First-principles data

When TcCl2F2 (I-42m) is calculated with r²SCAN, the largest altermagnetic splitting is 0.39 eV and the lead of the best altermagnetic order over the best other is 7.1 meV per magnetic atom.